Calculated properties

overall deposition reaction Co(CH₂CHCH₂)(CO)₃(g) + 9/2 O₂(g) → Co(s) + 6 CO₂(g) + 5/2 H₂(g) / ωB97M-V with measured sublimation enthalpies (remark: this method missed its lab check) / enthalpy of reaction at 298 K: -21.15 eV
magnesia, iron on the magnesium site, net spin 4 μB at charge +2 and 5 μB at charge +1 / DD-r2SCAN + one-dimensional multiphonon theory with HSE06 coupling (remark: from an extrapolated curve; other routes probably dominate; such values missed their lab check badly, and real capture can be far faster) / hole capture cross-section σ_p at 300 K via direct multiphonon emission, defect charge q = +1 before capture: 6.2e-22 cm²
monoclinic gallia, complex formed by a gallium vacancy and indium on the gallium site, charge -2, spin 1/2, on the Ga site with 4 O at a mean 1.84 Å and the Ga site with 6 O at a mean 2.00 Å, about Cs symmetry, nucleus: O with 2 Ga at 1.97 to 1.98 Å, with the most spin / r2SCAN on HSE06 geometries / oxygen-17 quadrupole coupling constant (QCC): -13.8 MHz / site spin magnetisation (Voronoi-cell integration): 0.886 electrons
amorphous In-Ga-Zn oxide (In:Ga:Zn = 1:1:2), O atom (bonded to 1 In, 1 Ga and 2 Zn; 3.85 Å from the defect) at an O vacancy with one H 3.4 Å away (charge -1; as H on metal; the missing O was bonded to 1 Ga and 3 Zn; the metals nearest to the vacant site are Zn at 1.5 Å, Ga at 1.6 Å, Zn at 2.8 Å, Zn at 3.3 Å and Zn at 3.4 Å) / DFT (r2SCAN) (remark: not checked against measurements; a learned potential made the glass; metals trap two of the electrons, and in HSE06 such forms are almost never as stable as charge +1; without the cell's charged background, about 0.2 eV higher per unit of positive charge; with the core hole its sign may differ) / O 1s binding energy shift in the initial-state approximation, relative to the O mean in the pristine film: 0.22 eV / initial-state ΔBE(O 1s) vs. the same atom without the defect: -0.02 eV
gaseous CdBr, name: cadmium monobromide / binary-encounter-Bethe (BEB) theory on Hartree-Fock orbitals with an ωB97M-V threshold (remark: this method missed its lab check) / maximum total electron-impact ionization cross section: 8.68 Å²
gas-phase protolysis W((CH3)3CN)2(N(CH3)2)2 + CH3OH → W((CH3)3CN)2(N(CH3)2)(CH3O) + HN(CH3)2 / ωB97M-V//ωB97X-D3(BJ) (remark: this method missed its lab check on activation energies) / singlet TS enthalpy relative to isolated reactants (T = 298 K): 1.8 kJ/mol
Si(110), with one H on each top Si atom, etch step H2O2(g) → H2O (near the surface, with no covalent bond to it) + O (on the site's own Si and its neighbour Si), with the surface's Si-Si parted (the first reaction of H2O2 near the Si-Si back bond of (*Si)(*SiH)2SiF), 1.25 nm² cell / r2SCAN+rVV10 / dipole change Δμ per cell along the outward surface normal (adsorbed-product state minus starting surface): -0.20 e Å
amorphous Ga-Zn mixed oxide with a molar Ga-to-Zn ratio of 1:5, Zn atom (bonded to 5 O; 3.11 Å from the defect) at interstitial H (charge -1; as H on metal; nearest metals Zn at 1.6 Å, Zn at 1.8 Å, Zn at 3.1 Å, Zn at 3.2 Å and Ga at 3.3 Å) / HSE06 on r2SCAN geometries (remark: such values missed their lab check; a learned potential made the glass; usually not the lowest form at this charge) / C_Q(⁶⁷Zn): -21.9 MHz